Crystal & Case & Functional & Remark & Result \\
\hline
β-ZrF₄(100) slab with one ZrF₄ unit added & reaction Zr* + 4 F* + 4 CH3OH(g) → Zr(OCH3)4(g) + 4 HF(g) at the added Zr atom (originally bonded to 6 F), simulation cell with a 1.54 nm² cross-section parallel to the surface & r2SCAN+rVV10 & this method missed its lab check on which materials etch & overall reaction energy per atom removed 3.97 eV \\
GaN(101̄0), clean except for one Si in the nearest like top site not bonded to the site & reaction H* + H* → H2(g) (recombinative desorption) at two bonded surface atoms (Ga-H and N-H), cell cross-section 1.32 nm² parallel to the surface & transition-state theory on r2SCAN+rVV10 & this method missed its lab check on barriers & log10 of the rate constant of crossing the barrier in s⁻¹ (700 °C) 1.2; log10 of the rate constant of crossing the barrier in s⁻¹ (900 °C) 3.3; log10 of the rate constant of crossing the barrier in s⁻¹ (1100 °C) 4.8 \\